{"compound": "two-atom system of uncharged Al and Ar in free space", "system": "lowest electronic state found, spin-unrestricted", "method": "scalar-relativistic r²SCAN", "net number of unpaired electrons at 0.125 Å": 1, "net number of unpaired electrons at 0.15 Å": 1, "net number of unpaired electrons at 0.2 Å": 1, "net number of unpaired electrons at 0.25 Å": 1, "net number of unpaired electrons at 0.3 Å": 1, "net number of unpaired electrons at 0.35 Å": 1}
{"compound": "two-atom system of uncharged Zr and Ba in free space", "system": "lowest electronic state found, spin-unrestricted", "method": "scalar-relativistic Hartree-Fock", "remark": "unlike r2SCAN's", "net number of unpaired electrons at 0.45 Å": 4, "net number of unpaired electrons at 2 Å": 6, "net number of unpaired electrons at 2.4 Å": 4}
{"compound": "two-atom system of uncharged S and Ru in free space", "system": "lowest electronic state found, spin-unrestricted", "method": "scalar-relativistic CCSD(T)", "remark": "unlike r2SCAN's", "net number of unpaired electrons at 1.2 Å": 0.00, "net number of unpaired electrons at 1.6 Å": 0.00}
{"compound": "two-atom system of uncharged Sr and Tc in free space", "system": "lowest electronic state found, spin-unrestricted", "method": "scalar-relativistic ωB97M-V", "remark": "unlike r2SCAN's", "net number of unpaired electrons at 0.35 Å": 3}
{"compound": "an isolated pair of neutral I and Hg atoms", "system": "lowest electronic state found, spin-unrestricted", "method": "scalar-relativistic Hartree-Fock", "remark": "unlike r2SCAN's", "net number of unpaired electrons at 0.6 Å": 5, "net number of unpaired electrons at 0.9 Å": 3}
{"compound": "two-atom system of uncharged N and Re in free space", "system": "lowest electronic state found, spin-unrestricted", "method": "scalar-relativistic Hartree-Fock", "remark": "unlike r2SCAN's", "net number of unpaired electrons at 0.7 Å": 2, "net number of unpaired electrons at 0.8 Å": 2, "net number of unpaired electrons at 1.3 Å": 2, "net number of unpaired electrons at 1.4 Å": 2, "net number of unpaired electrons at 1.5 Å": 2}
{"compound": "two-atom system of uncharged Sr and Ba in free space", "system": "lowest electronic state found, spin-unrestricted", "method": "scalar-relativistic Hartree-Fock", "remark": "unlike r2SCAN's", "net number of unpaired electrons at 3.5 Å": 0.00}
{"compound": "an isolated pair of neutral Br and Ta atoms", "system": "lowest electronic state found, spin-unrestricted", "method": "scalar-relativistic LDA", "remark": "unlike r2SCAN's", "net number of unpaired electrons at 2 Å": 2, "net number of unpaired electrons at 2.2 Å": 2}